Simulation summary

We ran r²SCAN+rVV10 on C10H4AgN2S8 in Pnnm and found that its colour CIELAB (L*) is 44, its colour CIELAB (a*) is -3, its colour CIELAB (b*) is -6 and its colour CIELAB (C*) is 7. We ran r2SCAN on Sr2Pd5As4 in Fmmm and found that its interband ε2 (3 eV) is 7.8 and its interband ε2 (5 eV) is 6.9. When C22H42 in P-1 is calculated with r²SCAN+rVV10, the mean Bader charge (C) is 0.00 e and the mean Bader charge (H) is 0.00 e. We ran r2SCAN on monoclinic CdTcO4I in C2/m and found that its field gradient Vzz (I) is -36.7 ×10²¹ V/m², its field gradient's asymmetry (I) is 0.36, its quadrupole coupling size (I) is 611 MHz and its highest NQR line (I) is 179 MHz.